crystal & symmetry & functional & remark & energy of formation [eV/atom] \\
\hline
Pd$_2$CoRhAs$_2$ & P$\bar{4}$m2 & DFT (PBEsol) & - & -0.4 \\
GaZn$_2$Rh & P6$_3$/mmc & hybrid DFT (HSE06) & - & -0.5 \\
Li$_6$PO$_5$I & F$\bar{4}$3m & DFT (LDA) & - & -2.3 \\
BaSrCdSb2 & Cmc21 & rev-vdW-DF2 & doubtful: it includes the strain energy of another functional's geometry & -0.9 \\